Simulation summary

Task: estimate the LDA result for monoclinic (P21/c) HfO2 with Lu on 6.25% of the cation sites and compensating vacancies on 1.56% of the O sites (clamped to the polar phase's (001) plane at 0% biaxial strain, in its own lowest orientation, one quasi-random Hf30Lu2O63 cell) (remark: not checked against measurements).
Answer: average clamped static dielectric constant 17.1, zero-frequency out-of-plane permittivity, strain-clamped, with the long axis along the film normal and an in-plane twofold axis 14.5, mean high-frequency relative permittivity 4.94, lowest principal low-frequency permittivity at constant strain, electronic plus ionic 14.2, middle principal static relative permittivity at fixed strain 18.2 and highest principal static relative permittivity at constant strain 18.9

Q: What does LAK on r2SCAN geometries give for an In atom (bonded to 5 O; to 6 O without the defect; 2.48 Å from the defect) at an O vacancy (charge 0; the missing O was bonded to 4 In; nearest metals In at 1.6 Å, In at 1.8 Å, In at 2.4 Å, In at 2.5 Å and In at 3.7 Å) in In2O3 with an amorphous structure (remark: such values missed their lab check, which had only other elements; a learned potential made the glass)?
A: The ¹¹⁵In C_Q is -275 MHz.

Q: What does rev-vdW-DF2 give for the elementary step MoO(OH)* + * → MoO2* + H* on Mo3Si(110) with Si termination (remark: this method puts whole depositions too far uphill)?
A: The ΔEr (each adsorbed species calculated separately) is -0.29 eV.

Q: What does rev-vdW-DF2 give for H loss from adsorbed MoO(NH2)(OH) to give MoO(NH)(OH)* and H* on β-Mo2N(001) with Mo/N termination (remark: the program warned about an electronic state)?
A: The N–H distance in the transition state, breaking bond is 1.41 Å, the imaginary frequency of the transition state (magnitude, rigid slab) is 1304 cm-1, the net QTAIM charge on the adsorbate in the transition state is -1.00 e and the ZPE correction to Ea,fwd is -0.20 eV.

Task: estimate the harmonic transition-state theory on r2SCAN+rVV10//rev-vdW-DF2 result for the reaction SiClCH2CHCH2* → SiCH2CHCH2* + Cl* on Si-terminated NiSi2(111) (remark: the same calculation in rev-vdW-DF2 missed its lab check on barriers).
Answer: log10(k1/s⁻¹), forward step, T = 200 °C 5.3, log10(k1/s⁻¹), forward step, T = 300 °C 6.6, log10(k1/s⁻¹), forward step, T = 400 °C 7.5 and log10 of the reverse rate coefficient in s⁻¹ per surface site at 300 °C, for unit coverages of the reacting species 5.8

Q: What does harmonic transition-state theory on RPBE//rev-vdW-DF2 give for the reaction RhCl3* → RhCl2* + Cl* on Rh(111) (remark: it probably has a faster way to split; the saddle is mainly another motion than the bond's breaking)?
A: The log10(k1/s⁻¹), forward step, T = 200 °C is 7.0, the log10(k1/s⁻¹), forward step, T = 300 °C is 7.8, the log10(k1/s⁻¹), forward step, T = 400 °C is 8.4, the log10 of the reverse rate coefficient in s⁻¹ per surface site at 300 °C, for unit coverages of the reacting species is 6.2 and the log10 of the reactive uptake coefficient per gas-surface collision at T = 300 °C is 0.0.

Q: What does PBE0-D3(BJ)//ωB97X-D3(BJ) give for the gas-phase protolysis WOCl4 + (CH3)3CNH2 → WO((CH3)3CNH)Cl3 + HCl (remark: the same calculation in ωB97M-V missed its lab check on activation energies)?
A: The activation enthalpy ΔH‡ at 298 K for the singlet pathway from isolated reactants is 17.7 kJ mol⁻¹.

Task: estimate the HSE06 on r2SCAN geometries result for an In atom (bonded to 6 O at 2.12 to 2.32 Å) in amorphous In-Ga-Zn oxide (In:Ga:Zn = 4:1:1) (defect-free, quenched sample 4) (remark: such values missed their lab check, which had only other elements; a learned potential made the glass).
Answer: ¹¹⁵In C_Q 237 MHz

Q: What does r²SCAN give for Si on Al's site in alpha-Al2O3 (space group R-3c) (charge -1, atom: Al with 6 O at 1.99 to 2.05 Å and 1 Si at 2.35 Å, 2.3 Å from the defect)?
A: The ground-state q_Bader(Al) is 2.47 e and the change in Al Bader charge relative to the perfect crystal is -0.04 e.

Q: What does DD-RSH-CAM give for Cl on N's site in ScAl7N8 (space group Cm) (an ordered alloy, on the 2a site with 4 Al neighbours at a mean 1.94 Å)?
A: The trap level Et − Ev (2+/0) is 5.34 eV and the trap depth Ec − Et (2+/0) is 0.67 eV.

Q: What does PBEsol (partly with r2SCAN force constants) + T-matrix and Boltzmann transport give for Se on Ge's site in zinc-blende GeSi (space group F-43m) (ordered model, charge +1, 1 unpaired electron, no free-carrier scattering, 1e20 defects/cm³) (remark: the same calculation in r2SCAN missed its lab check on dopants that give free carriers; leaves out scattering by the defect's spin or reorientation; from a small supercell, whose images affect the defect strongly; the real, disordered material conducts heat much less well)?
A: The reduction in lattice thermal conductivity at 300 K is 57 % and the additional thermal resistivity at 300 K is 12 m K/kW.

Task: estimate the r2SCAN+rVV10 result for Sc/Ta co-doped tetragonal Hf0.5Zr0.5O2 (P42/nmc) with 12.5% Sc and 12.5% Ta on the cation sites (cell and ions relaxed to zero stress, single Hf12Zr12Sc4Ta4O64 SQS cell).
Answer: effective number of nearest neighbors of Ta 5.5, mean bond length at Ta sites 1.986 Å, effective number of nearest neighbors of O 3.2 and mean bond length at O sites 2.115 Å

Task: estimate the B2GP-PLYP-D3(BJ)//ωB97X-D3(BJ) result for the gas-phase ion-pair formation e⁻ + GeH(OMe) → GeH⁻ + OCH3⁺ (rearranged) + e⁻ (remark: not checked against measurements).
Answer: 0 K thermochemical threshold energy 9.92 eV

Q: What does r2SCAN+rVV10 give for GaN:Mg,Ti (16.7 and 16.7 cat%, respectively), layered hexagonal structure with the layers fixed flat (cell and ions relaxed to zero stress, single Ga32Mg8Ti8N48 SQS cell) (remark: not checked against measurements)?
A: The total energy relative to the wurtzite structure is 248.3 meV per formula unit.

Q: What does PBEsol give for NiSi (space group #62) (MnP structure, setting with c > a > b, under uniaxial compressive stress along [100]) (remark: not well converged with the k-mesh, so an early peak may not be real)?
A: The compressive Cauchy stress at a compressive strain of 12% is 30.5 GPa, the compressive Cauchy stress at a compressive strain of 14% is 37.2 GPa, the compressive Cauchy stress at a compressive strain of 15% is 40.1 GPa, the compressive Cauchy stress at a compressive strain of 15.4% is 40.9 GPa, the compressive Cauchy stress at a compressive strain of 16% is 39.7 GPa and the compressive Cauchy stress at a compressive strain of 16.2% is 38.1 GPa.

Q: What does HSE06 on r2SCAN geometries give for a Ga atom (bonded to 5 O; 3.51 Å from the defect) at an O vacancy holding one H (charge +1; as H on metal; the missing O was bonded to 1 In and 2 Ga; nearest metals Ga at 1.8 Å, In at 1.9 Å, Ga at 2.2 Å, Ga at 3.6 Å and Ga at 3.7 Å) in amorphous In-Ga-Zn-O (In:Ga:Zn = 1:2:1) (remark: such values missed their lab check; a learned potential made the glass; includes a lasting rearrangement of the glass)?
A: The ⁷¹Ga quadrupole coupling constant (C_Q) is -30.4 MHz.

Task: estimate the rev-vdW-DF2 result for MoBr2* on Si-terminated Mo5Si3(110).
Answer: d(Mo_ads–Si_surf), shortest 2.37 Å, shortest Mo_ads–Mo_surf distance 2.81 Å, d(Br_ads–Mo_surf), shortest 2.65 Å and maximum Mo-Br bond length within the adsorbate 2.70 Å

Task: estimate the HSE06 result for Se on O's site in monoclinic HfO2 (space group P21/c) (on the O site with 3 Hf neighbours at a mean 2.08 Å, net spin 0 μB at charge +6 and 1 μB at charge +5, in a metastable form at charge +5) (remark: it has rearranged away from the named sites; one charge is never the lowest (negative U); an unsure charge correction; such energies were too low in their lab check).
Answer: vertical luminescence energy for conduction-band electron capture, initial defect charge +6 2.41 eV

Task: estimate the r2SCAN-D4/SMD//B3LYP-D4 with 12 explicit outer waters result for the aqueous half-reaction [MoO2F2(H2O)2] + e⁻ ⇌ [MoOF2(OH)2]⁻ + H2O (remark: the method's mean absolute error on like measurements is 0.30 V).
Answer: standard electrode potential vs SHE -0.30 V

Q: What does scalar-relativistic r2SCAN give for an isolated neutral S–Cu atom pair (most stable electronic state found within the spin-unrestricted approach)?
A: The S² expectation value at an internuclear distance of 0.2 Å is 0.75, the S² expectation value at an internuclear distance of 0.25 Å is 0.75, the S² expectation value at an internuclear distance of 0.3 Å is 3.76, the S² expectation value at an internuclear distance of 0.35 Å is 0.76, the S² expectation value at an internuclear distance of 0.4 Å is 0.76 and the S² expectation value at an internuclear distance of 0.45 Å is 0.76.

Q: What does B2GP-PLYP-D3(BJ)//ωB97X-D3(BJ) give for the gas-phase dissociative electron attachment e⁻ + WS → W + S⁻ (remark: not checked against measurements; includes a large, rough spin-orbit shift; a ground state's spin is unsure; spin-contaminated)?
A: The 0 K thermochemical threshold energy is 3.35 eV.

Task: estimate the PBEsol result for (Ca, Ta) co-doped rutile TiO2 with 1 Ca and 2 Ta on Ti sites in 8 formula units (space group Cm, lowest-energy configuration sampled, fully relaxed at zero pressure) (remark: not checked against measurements).
Answer: theoretical E_gap 2.11 eV

Task: estimate the scalar-relativistic CCSD(T) result for an isolated neutral S–In atom pair (lowest state found, referenced to the free atoms) (remark: not checked against measurements).
Answer: interaction energy at a separation of 0.7 Å 510.3 eV, interaction energy at a separation of 0.8 Å 304.7 eV, interaction energy at a separation of 0.9 Å 186.2 eV, interaction energy at a separation of 1 Å 117.7 eV, interaction energy at a separation of 1.1 Å 76.41 eV and interaction energy at a separation of 1.2 Å 50.22 eV

Task: estimate the PBEsol ΔSCF on r2SCAN geometries result for fluorine incorporated on the oxygen sublattice in cubic Sc2O3 (charge +1, atom: Sc with 5 O at 2.03 to 2.14 Å and 1 F at 2.25 Å, 2.3 Å from the defect) (remark: such values missed their lab check, which had only other elements).
Answer: scandium 2p core-electron binding energy minus its value at the same site in the defect-free lattice 0.44 eV and Sc 2p XPS chemical shift vs. the mean of all scandium sites in the defect-free crystal 0.42 eV

Q: What does r²SCAN give for AlRu (space group #221) (sheared along [001] on (110), cell otherwise free to relax) (remark: run without spin, though a magnetic state lies lower at the highest stress)?
A: The relative change in shear-plane spacing at 1.4% shear strain is 0.0 %, the relative change in shear-plane spacing at 3.5% shear strain is 0.2 %, the relative change in shear-plane spacing at 7% shear strain is 0.7 %, the relative change in shear-plane spacing at 10.5% shear strain is 1.5 %, the relative change in shear-plane spacing at 14% shear strain is 2.5 % and the relative change in shear-plane spacing at 17.5% shear strain is 3.6 %.

Q: What does RPBE on rescaled r2SCAN geometries give for the V_Si–N complex in RhSi (space group #62) (N adjacent to 2 Si and 3 Rh) (remark: not checked against measurements)?
A: The vacancy trapping energy of interstitial nitrogen neglecting zero-point energy (positive when trapping is favorable) is 0.94 eV and the vacancy trap binding energy for the nitrogen interstitial (attraction positive, r2SCAN ZPVE included) is 0.98 eV.

Task: estimate the CCSD(T)//ωB97X-D3(BJ) result for gaseous HfF2(NH3) (name: amminedifluorohafnium) (remark: not checked against measurements; the spin-orbit correction may lower a closed shell slightly too much).
Answer: ionization energy without geometry relaxation 6.48 eV, IP_ad 6.12 eV, EA_vert 0.23 eV and adiabatic EA with the anion optimized to a complex of weakly interacting fragments 0.14 eV

Q: What does PBE0-D3(BJ)//ωB97X-D3(BJ) give for the gas-phase dissociative ionization e⁻ + ZrCpMe3 → ZrMe3⁺ + Cp + 2 e⁻ (remark: not checked against measurements)?
A: The 0 K thermochemical threshold energy is 10.60 eV.

Task: estimate the rev-vdW-DF2 result for the reaction cyclo[C(CHCH2)CHCHCHCH]* → cyclo[C(CHCH)CHCHCHCH]* + H* on Al/Co-terminated CoAl(110).
Answer: C–H distance in the transition state, breaking bond 1.68 Å, imaginary frequency of the transition state (magnitude, rigid slab) 710 cm-1, net QTAIM charge on the adsorbate in the transition state -1.48 e and ZPE correction to Ea,fwd -0.17 eV

Task: estimate the r²SCAN result for substitutional Cl on the Cu site at the (111) extrinsic stacking fault in Cu (space group #225) (remark: not checked against measurements).
Answer: segregation energy at the site closest to the fault plane (negative = bound) -0.147 eV

Q: What does HSE06 (relaxed in HSE06) give for an interstitial O2 molecule in amorphous InGaZnO4 (at a site beside a void where it rests at charge 0 as a triplet O2 molecule, with O bonded to In at 2.63 Å, and O bonded to no metal) (remark: a learned potential made the glass; not checked against measurements, and a related check on crystals missed; one site in one model)?
A: The trap depth Ec − Et (0/2-) is 0.36 eV, the trap depth Ec − Et (0/1-) is 0.21 eV and the trap depth Ec − Et (1-/2-) is 0.50 eV.

Task: estimate the rev-vdW-DF2 result for AlF3* → AlF2* + F* on Al/Ni-terminated NiAl(110) (remark: this method puts whole depositions too far uphill).
Answer: ΔEr (each adsorbed species calculated separately) 0.70 eV